DFT results

ωB97M-V/C-PCM//B3LYP-D4 predicts that the aqueous cleavage of the Ti-O bond of Ti(OH)3-OTi(OH)3 (a cluster model of TiO2) by acetic acid (3 further explicit waters, etchant at 1 mol/L, a path on which the metal first binds the new group) (remark: this method missed its lab check; the change with temperature is unreliable; rough, as its top isn't a saddle; B3LYP-D4 and ωB97M-V disagree, so the saddle may be misplaced; the metal has fewer neighbors than in many solids, so may react far more easily than its film; the metal may hold too few waters; ωB97M-V's barriers on metals are below measured ones; forms with a further bridge, which can be much lower, were left out) has a decadic logarithm of the Eyring–Polanyi rate per bond in s⁻¹ at 80 °C with etchant at 1 mol dm⁻³ of 2.6.